CdGeAs₂ [Amm2], In-for-Ge substitution (site 1 of 2), 25% In substitution by PBE+D3(BJ) (remark: doubtful: the average over energy may be far from the value at the Fermi level itself, and can even change the other way) -> density of states within about 0.4 eV of the Fermi level 0.251 states/eV per atom